We ran r2SCAN+D3 on ilmenite-type manganese titanate (remark: D3 may have made this false; the highest polar mode's) and found that its νTO(Γ) is 667 cm-1.